Calculated properties

zincblende indium(III) phosphide (F-43m), O-O pair ($\mathrm{O_{P}}$–$\mathrm{O_{P}}$), charge +2, C2v symmetry, local vibrational mode: the 5th highest of 6, shared by the defect's O and O, in a phonon gap by r²SCAN (remark: the structure may be metastable in r2SCAN) → angle between ⟨111⟩ and the displacement of one of the two O atoms in the defect 5 degrees